Computed values

## (010)-oriented ordered Ta0.75Nb0.25C surface (C2/m, #12), film thickness 7.9 Å
DFT (r2SCAN) results
N(E) within ~0.2 eV of EF: 0.441 states/eV per atom

## MoGeSi (I4mm), neutral Mo-on-Si antisite, 27-atom cell, from the pure elements
PET-MAD-S 1.6 (machine-learned potential) results
formation enthalpy: 2.4 eV

## Li3PSe2S2 (Fmm2, #42)
DFT (PBE) results
enthalpy of formation: -0.8 eV atom⁻¹

## Mg6SiSnGe (Imm2, #44)
DFT (PBE) results
density ρ: 2.906 g/cm3
mean nearest-neighbor separation: 2.787 Å
lattice constant a: 4.624 Å
b: 6.535 Å
length of lattice vector c: 13.82 Å
average distance from Ge to its 8 nearest neighbors: 2.802 Å

## (11-20)-oriented ScInAl2N4 surface (P3m1, #156), film thickness 8.3 Å
DFT-LDA results
remark: doubtful: it includes the strain energy of another functional's geometry
surface energy γ: 1.7 J/m2

## Mg2SnSiN4 (I-4, #82), neutral Mg monovacancy (site 2 of 2), relative to the pure elements, supercell of 32 atoms
PET-OMat-S (machine-learned potential) results
formation enthalpy: 5.3 eV

## ZrTiN (Pmn21, #31)
PET-MAD-S 1.6 (machine-learned potential) results
enthalpy of formation: -1.4 eV atom⁻¹

## (11-20)-oriented AlBNP surface (P3m1, #156), film thickness 6.3 Å
DFT (r2SCAN) results
electron affinity (EA): 3.2 eV